- FePt5(131) (Cmmm, No. 65), FePt5-terminated, with FePt5 beneath: r²SCAN tensile surface stress averaged over directions 4.1 N/m
- MgCuSn(100) (F-43m, No. 216), terminated by a half-occupied layer of Cu, with MgSn beneath: r²SCAN tensile surface stress averaged over directions 0.1 N/m
- YNiGa(101) (Pnma, No. 62), Y-terminated, with YNi beneath: r²SCAN tensile surface stress averaged over directions 0.9 N/m
- Sc5SiS4(001) (I4/m, No. 87), Sc5SiS4-terminated, with Sc5SiS4 beneath: r²SCAN tensile surface stress averaged over directions 1.7 N/m
- Ni3In (P63/mmc), (10-11) surface, ending in 2 Ni over NiIn: r²SCAN tensile surface stress averaged over directions 1.3 N/m
- U2PtC2(001) (I4/mmm, No. 139), terminated by a half-occupied layer of Pt, with U beneath: r²SCAN tensile surface stress averaged over directions 2.9 N/m
- Y2FeCoSi2(001) (P-4m2, No. 115), Y-terminated, with Si beneath: r²SCAN tensile surface stress averaged over directions 1.2 N/m
- ReO2F3(100) (P2_1/c, No. 14), F-terminated, with O beneath: r²SCAN+rVV10 tensile surface stress averaged over directions 0.0 N/m
- LaAuZn3 (Cmcm), (001) surface, ending in half a plane of Zn over LaAuZn: r²SCAN tensile surface stress averaged over directions 0.8 N/m
- B33 HfPt (Cmcm), (010) surface, ending in Pt over Hf: r²SCAN tensile surface stress averaged over directions 0.9 N/m
- KEuPdO3(100) (C2/m, No. 12), O-terminated, with EuO beneath: r²SCAN tensile surface stress averaged over directions 1.3 N/m
- Sc3SeS2 (Immm), (011) surface, ending in half a plane of Se over Sc: r²SCAN tensile surface stress averaged over directions 1.5 N/m
- LuPt2Si2 (P4/nmm), (100) surface, ending in LuPt2Si2 over LuPt2Si2: r²SCAN tensile surface stress averaged over directions 2.9 N/m
- Ba2Zn3As2O2(101) (I4/mmm, No. 139), terminated by a half-occupied layer of ZnO, with As beneath: r²SCAN tensile surface stress averaged over directions 0.9 N/m
- Ba2Cu2HfSe5(010) (C2/m, No. 12), Ba2Cu2HfSe5-terminated, with Ba2Cu2HfSe5 beneath: r²SCAN+rVV10 tensile surface stress averaged over directions 0.2 N/m
- Heusler ScPd2Al (Fm-3m), (111) surface, ending in half a plane of Al over Pd: r²SCAN tensile surface stress averaged over directions 0.2 N/m